Task: estimate the harmonic transition-state theory on RPBE//rev-vdW-DF2 result for the surface reaction CH3OH_ads → CH3O_ads + H_ads on Mo(110) with 2.9 × 10¹⁴ cm⁻² of preadsorbed (CH3)3CN (periodic surface cell of 1.75 square nanometres) (remark: any barrier to entering the layer is left out).
Answer: log10 of the unblocked reaction probability per gas-surface encounter at 300 °C (no blocking by the layer) -9.5

Q: What does harmonic transition-state theory on RPBE//rev-vdW-DF2 give for the surface step Rh(acac)3* → Rh(CH3C(O)CHC(CH2)O)(acac)2* + H* on a slab of Rh(211) carrying 5.6 preadsorbed Al atoms per nm² (1.78 nm² cell, acac: acetylacetonate) (remark: may be too fast, as any rise to the separated fragments isn't counted)?
A: The base-10 logarithm of the reactive sticking coefficient at 300 °C is -14.1.

Q: What does harmonic transition-state theory on optB88-vdW//rev-vdW-DF2 give for the reaction Ru(CH2CHCHCH2)(PhEt)* → Ru(cyclo[C(CH2CH2)CHCHCHCHCH])(CH2CHCHCH2)* + H* on Ru(10-15) precovered with 5.9 CO per nm² (1.69 nm² cell, PhEt: ethylbenzene) (remark: the same calculation in rev-vdW-DF2 missed its lab check on clean surfaces' barriers; any barrier to entering the layer is left out; may be too fast, as any rise to the separated fragments isn't counted)?
A: The log10 of the unblocked reaction probability per gas-surface encounter at 300 °C (no blocking by the layer) is 0.0.

Task: estimate the harmonic transition-state theory on RPBE//rev-vdW-DF2 result for the reaction Ir(CH2CHCHCH2)(Cp)* → Ir(Cp)* + CH2CHCHCH2* on Ir(211) precovered with 7.7 O per nm² (periodic surface cell of 1.82 square nanometres) (remark: may be too fast, as any rise to the separated fragments isn't counted).
Answer: log10 of the unblocked reaction probability per gas-surface encounter at 300 °C (no blocking by the layer) -19.7

Task: estimate the harmonic transition-state theory on rev-vdW-DF2 result for the reaction Co(CO)3(NO)* → Co(CO)2(NO)* + CO* on Co/Si-terminated CoSi(100) precovered with 4.3 I per nm² (1.17 nm² cell) (remark: this method missed its lab check on clean surfaces' barriers; the barrier may be far too high, as the top wasn't joined to the reactant; any barrier to entering the layer is left out; no saddle, as the path falls straight to the products; may be too fast, as any rise to the separated fragments isn't counted).
Answer: log10 of the unblocked reaction probability per gas-surface encounter at 300 °C (no blocking by the layer) 0.0

Task: estimate the harmonic transition-state theory on rev-vdW-DF2 result for Si2Cl6* → SiCl2SiCl3* + Cl* on Si-terminated tetragonal MoSi2(112) with 6.5 Cl/nm² preadsorbed (periodic surface cell of 1.24 square nanometres) (remark: this method missed its lab check on clean surfaces' barriers; the saddle has no imaginary mode on a rigid slab; the surface itself rearranges; the layer rearranges into a higher form than its reference, and a lower one may exist; may include a further rebuilding of the surface; the barrier may be too low, as DFT didn't follow the whole path; may be too fast, as any rise to the separated fragments isn't counted).
Answer: log10 of the unblocked reaction probability per gas-surface encounter at 300 °C (no blocking by the layer) -15.7

Task: estimate the harmonic transition-state theory on r²SCAN+rVV10//rev-vdW-DF2 result for adsorbed HI splitting into H* and I* on the Al/Ir-terminated IrAl (110) facet precovered with 4.9 I per nm² (periodic surface cell of 1.02 square nanometres) (remark: the same calculation in rev-vdW-DF2 missed its lab check on clean surfaces' barriers; any barrier to entering the layer is left out).
Answer: log10 of the unblocked reaction probability per gas-surface encounter at 300 °C (no blocking by the layer) 0.0